| formula | symmetry | functional | result | measured |
|---|---|---|---|---|
| rock-salt scandium monoselenide | - | DFT (PBEsol) | lattice parameter along the a axis 5.396 angstrom; density 5.240 g cm⁻³; mean NN distance 2.698 angstrom | a = 5.398 Å (NaCl type, 298 K) |
| delta′-niobium nitride | P63/mmc, no. 194 | DFT (r2SCAN) | lattice parameter along the a axis 2.969 angstrom; c 5.581 angstrom; density 8.332 g cm⁻³; mean NN distance 2.210 angstrom; smallest separation between any niobium atom and another atom 2.210 angstrom | a = 2.968, c = 5.549 Å (δ', anti-NiAs type, 298 K); NbN (hexagonal): density 8.4 g/cm³ |
| B4PAsSb2 | I-42m | DFT (PBEsol) | lattice parameter along the a axis 4.929 angstrom; c 9.937 angstrom; density 5.401 g cm⁻³; mean NN distance 2.070 angstrom | - |
| Na2MoO4 | Fd-3m | DFT (PBEsol) | lattice parameter along the a axis 9.090 angstrom; density 3.643 g cm⁻³; mean NN distance 1.951 angstrom | a = 9.12 Å (spinel), density 3.6 g/cm³ (cubic, H1_1 type) |